Computed values

When zinc substituting for boron in cubic boron nitride (global-minimum configuration found for each charge state) is calculated with DD-r2SCAN (remark: not checked against measurements), the relaxation volume (charge 0) is 9.5 Å³, the slope of the formation energy with tensile biaxial strain in the (001) plane (charge 0) is -382 meV/%, the slope of the formation energy with tensile strain under uniaxial stress along [110] (charge 0, minimum over orientations) is -222 meV/% and the slope of the formation energy with tensile strain under uniaxial stress along [110] (charge 0, maximum over orientations) is -164 meV/%.
We ran r²SCAN on the point defect O_i in HfZrO4 (hafnium zirconate) [Pc] (alloy with ordered site occupancies, energetically preferred defect structure taken separately for each charge) (remark: not checked against measurements) and found that its relaxation volume (charge -2, Fermi level at the valence band top) is 6.9 Å³, its relaxation volume (charge -2, Fermi level at the conduction band bottom) is 2.7 Å³, its slope of the formation energy with tensile biaxial strain in the (001) plane (charge -2, Fermi level at the valence band top) is 14 meV/% and its slope of the formation energy with tensile strain under uniaxial stress along [100] (charge -2, Fermi level at the valence band top) is 44 meV/%.
When the point defect S_N in β-trisilicon tetranitride [P6_3/m] (lowest formation energy configuration for each q) is calculated with HSE (remark: not checked against measurements), the relaxation volume (charge -3, Fermi level at the valence band top) is 2.1 Å³, the relaxation volume (charge -3, Fermi level at the conduction band bottom) is -4.6 Å³, the slope of the formation energy with tensile biaxial strain in the (001) plane (charge -3, Fermi level at the valence band top) is 211 meV/%, the slope of the formation energy with tensile strain under uniaxial stress along [100] (charge -3, Fermi level at the valence band top, minimum over orientations) is 4 meV/% and the slope of the formation energy with tensile strain under uniaxial stress along [100] (charge -3, Fermi level at the valence band top, maximum over orientations) is 116 meV/%.
When the (As_Si–C_i) defect complex in diamond cubic elemental silicon (lowest formation energy configuration for each q) is calculated with r²SCAN, the relaxation volume (charge -1, Fermi level at the valence band top) is 6.8 Å³, the relaxation volume (charge -1, Fermi level at the conduction band bottom) is 9.7 Å³, the slope of the formation energy with tensile biaxial strain in the (001) plane (charge -1, Fermi level at the valence band top, minimum over orientations) is -154 meV/%, the slope of the formation energy with tensile biaxial strain in the (001) plane (charge -1, Fermi level at the valence band top, maximum over orientations) is 152 meV/%, the slope of the formation energy with tensile strain under uniaxial stress along [110] (charge -1, Fermi level at the valence band top, minimum over orientations) is -90 meV/% and the slope of the formation energy with tensile strain under uniaxial stress along [110] (charge -1, Fermi level at the valence band top, maximum over orientations) is 108 meV/%.
When Ag on Ga's site in wurtzite GaN [P63mc] (in its lowest form at each charge) is calculated with HSE (remark: not checked against measurements), the relaxation volume (charge 0) is 7.4 Å³, the slope of the formation energy with tensile biaxial strain in the (001) plane (charge 0) is -154 meV/%, the slope of the formation energy with tensile strain under uniaxial stress along [100] (charge 0, minimum over orientations) is -66 meV/% and the slope of the formation energy with tensile strain under uniaxial stress along [100] (charge 0, maximum over orientations) is -25 meV/%.
When the point defect C_As in cubic boron monoarsenide [F-43m] (lowest formation energy configuration for each q) is calculated with r²SCAN (remark: not checked against measurements), the relaxation volume (charge -1, Fermi level at the valence band top) is -17.0 Å³, the relaxation volume (charge -1, Fermi level at the conduction band bottom) is -15.9 Å³, the slope of the formation energy with tensile biaxial strain in the (001) plane (charge -1, Fermi level at the valence band top) is 229 meV/% and the slope of the formation energy with tensile strain under uniaxial stress along [110] (charge -1, Fermi level at the valence band top) is 113 meV/%.
We ran r²SCAN on Cl on C's site in 3C-SiC [F-43m] (in its lowest form at each charge) (remark: not checked against measurements) and found that its relaxation volume (charge +2, Fermi level at the valence band top) is 11.0 Å³, its relaxation volume (charge +2, Fermi level at the conduction band bottom) is 10.1 Å³, its slope of the formation energy with tensile biaxial strain in the (001) plane (charge +2, Fermi level at the valence band top) is -211 meV/% and its slope of the formation energy with tensile strain under uniaxial stress along [110] (charge +2, Fermi level at the valence band top) is -112 meV/%.
We ran HSE on W on In's site next to a vacancy of In in bixbyite In2O3 [Ia-3] (in its lowest form at each charge) (remark: not checked against measurements) and found that its relaxation volume (charge 0) is 0.3 Å³, its slope of the formation energy with tensile biaxial strain in the (001) plane (charge 0, minimum over orientations) is -43 meV/%, its slope of the formation energy with tensile biaxial strain in the (001) plane (charge 0, maximum over orientations) is 17 meV/%, its slope of the formation energy with tensile strain under uniaxial stress along [110] (charge 0, minimum over orientations) is -18 meV/% and its slope of the formation energy with tensile strain under uniaxial stress along [110] (charge 0, maximum over orientations) is 29 meV/%.
We ran r²SCAN on F on O's site next to interstitial H in alpha-quartz SiO2 [P3221] (in its lowest form at each charge) (remark: not checked against measurements) and found that its relaxation volume (charge 0) is 26.2 Å³, its slope of the formation energy with tensile biaxial strain in the (001) plane (charge 0) is -117 meV/%, its slope of the formation energy with tensile strain under uniaxial stress along [100] (charge 0, minimum over orientations) is -70 meV/% and its slope of the formation energy with tensile strain under uniaxial stress along [100] (charge 0, maximum over orientations) is -21 meV/%.
We ran DD-r2SCAN on Mg on Hf's site next to interstitial Cu in monoclinic HfO2 [P21/c] (in its lowest form at each charge) (remark: not checked against measurements) and found that its relaxation volume (charge 0) is 4.8 Å³.
When the point defect Ni_Si in NiSi2 (nickel disilicide) [Fm-3m] is calculated with GGA-PBEsol (remark: not checked against measurements), the relaxation volume is -7.5 Å³, the slope of the formation energy with tensile biaxial strain in the (001) plane is 43 meV/% and the slope of the formation energy with tensile strain under uniaxial stress along [100] is 13 meV/%.
We ran RPBE on the point defect Pt_Ni in B2 nickel monoaluminide [Pm-3m] (remark: not checked against measurements) and found that its relaxation volume is 5.7 Å³, its slope of the formation energy with tensile biaxial strain in the (001) plane is -37 meV/% and its slope of the formation energy with tensile strain under uniaxial stress along [100] is -11 meV/%.